Within B3LYP-D4/C-PCM with no outer waters, [TaO(OH)5]²⁻(aq) (singlet state, octahedral geometry) is found to have a bond distance between tantalum and the oxo oxygen of 1.816 Å, a shortest bond distance r(Ta–OH) of 2.037 Å and a longest Ta–OH bond of 2.171 Å.